Calculated properties

formula	system	theory	remark	common logarithm of the forward reaction rate coefficient (per second, from the adsorbed state) at 250 °C
dehydrated a-SiO₂ (1.4 free OH nm⁻², strained and exposed Si)	reaction O-H* + SiHCl3 → O-SiHCl2* + HCl, 10 Pa gas pressure, 1.45 nm² cell	transition-state theory on rev-vdW-DF2//r²SCAN+rVV10	this method missed its lab check on sticking probabilities; a higher saddle may lie on the way; one patch of a glass that a learned potential made; the slab has a lower form; with estimated vibrations	3.0